DFT results

At the HSE06 on r²SCAN geometries level, an O atom (bonded to 4 In; 2.86 Å from the defect) at an O vacancy holding one H (charge +1; as H on metal; the missing O was bonded to 3 In and 1 Ga; nearest metals Ga at 1.7 Å, In at 2.3 Å, In at 2.6 Å, In at 2.7 Å and In at 3.3 Å) in a-InGaZnO (In:Ga:Zn = 3:1:1) (remark: such values missed their lab check; a learned potential made the glass) shows a ¹⁷O C_Q of 1.96 MHz.
According to LAK on r²SCAN geometries, an O atom (bonded to 2 In and 2 Zn at 2.05 to 2.15 Å) in low-density a-InGaZnO₄ model with ρ = 5.53 g·cm⁻³ (melt-quench model no. 5, without defects) (remark: such values missed their lab check; a learned potential made the glass) has a ¹⁷O C_Q of 1.72 MHz.